Task: estimate the DFT (PBEsol) result for neutral Sn on the S site (site 5 of 9) in ordered Sn0.8Ge0.2S0.9Se0.1 (P1, No. 1) (40-atom cell, μi = μi(pure element)).
Answer: formation energy 2.01 eV

Q: What does DFT (r2SCAN) give for a neutral vacancy on the H sublattice in H4MnO2Br2 (C2/m, No. 12) (36-atom cell, μi = μi(pure element)) (remark: not the ground state; doubtful: it includes the strain energy of another functional's geometry)?
A: The formation energy is 1.60 eV.